Calculated properties

| compound | symmetry | system | functional | result | experiment |
|---|---|---|---|---|---|
| FeMnGe | P$\bar{3}$m1 | - | r²SCAN | energy cost of the most favourable interchange of two atoms of different species 0.33 eV | - |
| Mo$_7$Nb$_3$ | C2/m | - | RPBE | RPBE-calculated nitrogen adsorption energy ΔE_N* -1.69 eV | - |
| Heusler MnFe$_2$Si | - | (1 1 0) slab, slab: large | learned potential, on a structure that it relaxed and DFT didn't | MLIP adsorption energy of N (MLIP-relaxed structure, no DFT relaxation) -1.08 eV; MLIP adsorption energy of O (MLIP-relaxed structure, no DFT relaxation) -1.11 eV; MLIP-predicted adsorption energy difference (N minus O) at the MLIP-optimized geometry without DFT reoptimization 0.031 eV | - |
| Be$_9$Nb$_2$Ta | R$\bar{3}$m | - | the RPA on formation and cohesion (on r2SCAN's orbitals) | random-phase-approximation (RPA) formation energy -0.24 eV per atom; RPA atomization energy per atom 4.46 eV per atom | - |
| trigonal Y$_2$O$_2$S | - | - | HSE | bulk modulus calculated with the HSE06 hybrid functional 126 GPa; shear modulus (HSE06) 71 GPa; Young's modulus calculated with HSE06 180 GPa | - |
| PaSr$_2$O$_4$ | Pbam | (1 1 0) slab | r²SCAN | electron affinity χ from a semilocal functional 2.71 eV; VBM depth below vacuum (semi-local functional) 2.91 eV | - |
| ReSb7As24Te48 | Cm | - | r2SCAN+rVV10 | atomic volume 31.0 Å^3/atom | - |
| Ti$_9$Zr$_{27}$BN$_{35}$ | Cm | treated as non-magnetic | r²SCAN | density 6.81 g cm⁻³; E$_{coh}$ 7.00 eV per atom; electronic DOS g(E$_F$) 0.316 per eV per atom | - |
| BaAg2Mn(AsO4)2 | P-3 | - | r2SCAN+rVV10 | shear elastic modulus 31 GPa; Young modulus 83 GPa | - |
| YThZn17 | R3m | - | r²SCAN | atomic volume 15.7 Å^3/atom | - |
| Ni$_4$La$_3$P$_4$O$_2$ | I4/mmm | - | r²SCAN | bulk modulus B$_0$ 105 GPa | - |
| defect chalcopyrite In$_2$ZnSe$_4$ | - | - | DD-r2SCANH with spin-orbit coupling | theoretical band gap 2.14 eV | band gap = 1.82 eV (defect chalcopyrite, 298 K) |